First-principles data

[PBE0-D3(BJ)] the gas-phase reaction Cu(hfac)(NCMe) → Cu(hfac) + MeCN, NCMe: acetonitrile, hfac: hexafluoroacetylacetonato: r(Cu-N), leaving ligand, reactant geometry = 1.819 Å, total Wiberg-Mayer bond order to the dissociating ligand = 0.41, relaxed force constant of the dissociating bond = 196 N/m, net charge on the dissociating ligand in the undissociated reactant from Bader analysis = 0.01 e, electronic dissociation energy to frozen fragments = 159 kJ/mol
[PBE0-D3(BJ)] gas-phase reaction Cu(hfac)(NMe3) → Cu(hfac) + NMe3, hfac: hexafluoroacetylacetonato: r(Cu-N), leaving ligand, reactant geometry = 1.943 Å, total Wiberg-Mayer bond order to the dissociating ligand = 0.31, relaxed force constant of the dissociating bond = 152 N/m, net charge on the dissociating ligand in the undissociated reactant from Bader analysis = 0.16 e, electronic dissociation energy to frozen fragments = 183 kJ/mol
[PBE0-D3(BJ)] the gas-phase reaction CuCp(N2) → CuCp + N2: r(Cu-N), leaving ligand, reactant geometry = 1.784 Å, total Wiberg-Mayer bond order to the dissociating ligand = 0.50, relaxed force constant of the dissociating bond = 228 N/m, net charge on the dissociating ligand in the undissociated reactant from Bader analysis = -0.15 e, electronic dissociation energy to frozen fragments = 126 kJ/mol
[PBE0-D3(BJ)] gas-phase reaction Cu(acac)(NCMe) → Cu(acac) + MeCN, NCMe: acetonitrile, acac: acetylacetonato: r(Cu-N), leaving ligand, reactant geometry = 1.813 Å, total Wiberg-Mayer bond order to the dissociating ligand = 0.42, relaxed force constant of the dissociating bond = 199 N/m, net charge on the dissociating ligand in the undissociated reactant from Bader analysis = -0.02 e, electronic dissociation energy to frozen fragments = 143 kJ/mol
[PBE0-D3(BJ)] gas-phase reaction CuCp(NH3) → CuCp + NH3: r(Cu-N), leaving ligand, reactant geometry = 1.940 Å, total Wiberg-Mayer bond order to the dissociating ligand = 0.39, relaxed force constant of the dissociating bond = 151 N/m, net charge on the dissociating ligand in the undissociated reactant from Bader analysis = 0.13 e, electronic dissociation energy to frozen fragments = 154 kJ/mol
[PBE0-D3(BJ)] gas-phase reaction Cu(NMe2) → Cu + NMe2: r(Cu-N), leaving ligand, reactant geometry = 1.811 Å, total Wiberg-Mayer bond order to the dissociating ligand = 0.78, relaxed force constant of the dissociating bond = 249 N/m, net charge on the dissociating ligand in the undissociated reactant from Bader analysis = -0.42 e, electronic dissociation energy to frozen fragments = 176 kJ/mol